Computed values

Q: What does PBEsol give for NbCrC [P3m1] (in the NbVC lattice)?
A: The D(E) averaged from about 0.2 eV below to about 0.2 eV above EF is 0.537 states/eV per atom and the Fermi velocity averaged over the Fermi surface is 3.570 10⁵ m/s.

Q: What does r2SCAN+D3(BJ) give for YbSi [Cmcm] (uniaxially strained by +1.6% along [100], zero transverse strain)?
A: The D(E) averaged from about 0.2 eV below to about 0.2 eV above EF is 0.310 states/eV per atom, the elastic strain energy is 1.977 meV per atom and the uniaxial stress (tension positive) is 1.736 GPa.

Q: What does LAK give for CaMgSn₂ [P4/mmm]?
A: The D(E) averaged from about 0.2 eV below to about 0.2 eV above EF is 0.399 states/eV per atom.

Task: estimate the LDA result for BiSbSe3 [Immm].
Answer: D(E) averaged from about 0.2 eV below to about 0.2 eV above EF 0.530 states/eV per atom

Task: estimate the PBE result for PbHgSSe [Pmm2].
Answer: D(E) averaged from about 0.2 eV below to about 0.2 eV above EF 0.099 states/eV per atom

Q: What does PBE give for PdCoSi₂ [P2₁/m] (uniaxial strain ∥ [100]: +1.5%)?
A: The D(E) averaged from about 0.2 eV below to about 0.2 eV above EF is 0.318 states/eV per atom, the elastic strain energy is 1.357 meV per atom and the uniaxial stress (tension positive) is 2.244 GPa.

Q: What does PBEsol give for a 2D slab of TaNbS₂Se₂ (uniaxial Δa/a0 = -1%, with a the shortest lattice vector)?
A: The D(E) averaged from about 0.2 eV below to about 0.2 eV above EF is 0.520 states/eV per atom, the elastic strain energy is 0.984 meV per atom and the 2D uniaxial stress σ (positive in tension) is -0.927 N/m.

Task: estimate the MS2 result for In2Ga3As3Bi2 [R3m] (on the lattice of In2Ga3As3Sb2).
Answer: D(E) averaged from about 0.2 eV below to about 0.2 eV above EF 0.122 states/eV per atom

Q: What does r2SCAN give for delta-niobium(III) nitride?
A: The D(E) averaged from about 0.2 eV below to about 0.2 eV above EF is 0.460 states/eV per atom, the Fermi velocity averaged over the Fermi surface is 8.559 10⁵ m/s and the E − E(WC-type) is 258.9 meV per atom.

Q: What does optB88-vdW give for GePb₃C₄ [R3m]?
A: The D(E) averaged from about 0.2 eV below to about 0.2 eV above EF is 0.176 states/eV per atom.

Q: What does PBE give for CaCuP [P6₃/mmc] (in the SrCuP lattice)?
A: The D(E) averaged from about 0.2 eV below to about 0.2 eV above EF is 0.154 states/eV per atom.

Task: estimate the LDA result for Au₂CuIn [P4/mmm].
Answer: D(E) averaged from about 0.2 eV below to about 0.2 eV above EF 0.302 states/eV per atom and Fermi velocity averaged over the Fermi surface 11.42 10⁵ m/s

Q: What does r2SCAN+D3(BJ) give for alpha-elemental tin (external pressure of 2 GPa)?
A: The D(E) averaged from about 0.2 eV below to about 0.2 eV above EF is 0.014 states/eV per atom.

Task: estimate the optB86b-vdW result for CoPtAl2 [P4/mmm] (+2% biaxial strain in the (001) plane).
Answer: D(E) averaged from about 0.2 eV below to about 0.2 eV above EF 0.392 states/eV per atom, Fermi velocity averaged over the Fermi surface 5.769 10⁵ m/s, spin polarization P close to the Fermi level 20.76 % and highest spin moment of any atom 0.731 μ_B

Q: What does PBEsol give for BaSrNb₂O₆ [Fm3̄m]?
A: The D(E) averaged from about 0.2 eV below to about 0.2 eV above EF is 0.257 states/eV per atom.

Q: What does PBE give for WTiO₄ [Cmmm] (uniaxial strain ∥ [001]: +1.2%)?
A: The D(E) averaged from about 0.2 eV below to about 0.2 eV above EF is 0.652 states/eV per atom, the elastic strain energy is 1.319 meV per atom and the uniaxial stress (tension positive) is 3.240 GPa.